Q: What does GGA-PBE give for BaGeLi₂Se₄ (I4̄2m)?
A: The ΔHf is -1.2 eV/atom.

Q: What does r2SCAN meta-GGA give for As₃PSc₅ (Cmcm)?
A: The ΔHf is -1.4 eV/atom.

Q: What does r²SCAN+rVV10 give for barium manganese selenide (Ba₃MnSe₅) (P6₃/m)?
A: The ΔHf is -1.8 eV/atom.

Task: estimate the rev-vdW-DF2 result for C2N4S2 (C2/m).
Answer: ΔHf 0.3 eV/atom

Task: estimate the r2SCAN meta-GGA result for Na4HgPdF8 (Cmmm).
Answer: ΔHf -2.3 eV/atom

Q: What does r²SCAN+rVV10 give for F₈GeTh (Cmcm)?
A: The ΔHf is -3.5 eV/atom.

Q: What does r²SCAN+U+rVV10 give for KFeCl₄ (potassium tetrachloroferrate(III)) (P2₁/c)?
A: The ΔHf is -1.4 eV/atom.

As measured, As2O5 (P212121) has a formation enthalpy of -924.9 kJ/mol.
Q: What does r2SCAN meta-GGA give for As₂O₅ (arsenic(V) oxide) (C2/c)?
A: The ΔHf is -1.1 eV/atom.

Task: estimate the GGA-PBE result for intermetallic MoIr₆Sn (P6̄m2).
Answer: ΔHf -0.1 eV/atom

Q: What does r2SCAN meta-GGA give for As₂Sb (P3̄m1)?
A: The ΔHf is 0.1 eV/atom.

Q: What does r2SCAN meta-GGA give for magnesium technetium oxide (Mg₂TcO₄) (Imm2)?
A: The ΔHf is -2.4 eV/atom.

When La2Al2O6 (R-3c) is measured, the formation enthalpy is -3588 kJ/mol (298 K).
Task: estimate the GGA-PBE result for LaAlO₃ (LAO) (I4/mcm).
Answer: ΔHf -3.3 eV/atom

Q: What does r2SCAN meta-GGA give for La2NiAu (Amm2)?
A: The ΔHf is -0.5 eV/atom.

Task: estimate the GGA-PBE result for cesium copper sulfide (CsCu₃S₂) (P3̄m1).
Answer: ΔHf -0.6 eV/atom

Q: What does GGA-PBEsol give for nickel vanadium selenide (NiV₅Se₈) (P2₁/m)?
A: The ΔHf is -0.7 eV/atom.

Q: What does GGA-PBE give for neodymium hafnium nitride (NdHfN₂) (R3̄m)?
A: The ΔHf is -1.6 eV/atom.

Task: estimate the r2SCAN meta-GGA result for actinium cadmium indium oxide (AcCdInO₄) (C2/c).
Answer: ΔHf -2.3 eV/atom

Q: What does r2SCAN meta-GGA give for Li2LaGaS4 (I-42m)?
A: The ΔHf is -1.6 eV/atom.

Task: estimate the r2SCAN meta-GGA result for LiRh2Ge2 (P4/mbm).
Answer: ΔHf -0.5 eV/atom

Experimentally, FeCl2 (R-3m) has a formation enthalpy of -341.79 kJ/mol (298.15 K).
Q: What does r²SCAN+U+rVV10 give for FeCl2 (Cmc21)?
A: The ΔHf is -1.2 eV/atom.

Q: What does r2SCAN meta-GGA give for intermetallic GdRhPb (P6̄2m)?
A: The ΔHf is -0.7 eV/atom.

Q: What does r2SCAN meta-GGA give for beryllium zirconium nitride (BeZrN₂) (P3m1)?
A: The ΔHf is -1.4 eV/atom.

Q: What does r2SCAN meta-GGA give for thallium scandium fluoride (Tl₃ScF₆) (C2/m) (no spin)?
A: The ΔHf is -2.9 eV/atom.

Q: What does r²SCAN+rVV10 give for PdO₂ (palladium dioxide) (P3̄m1)?
A: The ΔHf is -0.5 eV/atom.

Task: estimate the GGA-PBEsol result for ordered CuFeTe₀.₅S₁.₅ (C2).
Answer: ΔHf -0.2 eV/atom

Task: estimate the GGA-PBEsol result for intermetallic LaAuAl (Imm2).
Answer: ΔHf -0.7 eV/atom

Task: estimate the r2SCAN meta-GGA result for LuCoGe3 (Cmmm).
Answer: ΔHf -0.4 eV/atom

Task: estimate the GGA-PBE result for Y2RuIrGa2 (P21/m).
Answer: ΔHf -0.7 eV/atom

Task: estimate the r2SCAN meta-GGA result for lithium scandium titanium oxide (LiScTiO₄) (Cmcm).
Answer: ΔHf -3.3 eV/atom

Q: What does r2SCAN meta-GGA give for ordered YW₀.₅Mo₀.₅N₃ (Pc)?
A: The ΔHf is -1.1 eV/atom.

Task: estimate the r²SCAN+rVV10 result for sodium radium arsenide (NaRaAs) (P6̄2m).
Answer: ΔHf -1.0 eV/atom

Task: estimate the r²SCAN+U result for CsMo₂O₁₃P₃ (P2₁).
Answer: ΔHf -2.3 eV/atom